Calculated properties

DFT-PBEsol gives the LaY5As6(010) surface (space group C2/m, no. 12) (slab thickness = 6.2 Å) a surface energy of 1.6 J m-2.
DFT-PBEsol predicts that the MoRh2(100) surface (space group Pnma, no. 62) (slab thickness = 4.7 Å) has a surface energy of 2.9 J m-2.
PET-OMat-S+D3(BJ) (machine-learned potential) predicts that the Cd3Se2Te(010) surface (space group Fdd2, no. 43) (slab thickness = 13.2 Å) has a surface energy of 0.4 J m-2.
SevenNet-0 (machine-learned potential) predicts that the (111) surface of RhNi3 (space group Pm-3m) (8.2 Å film) has a surface energy of 1.7 J m-2.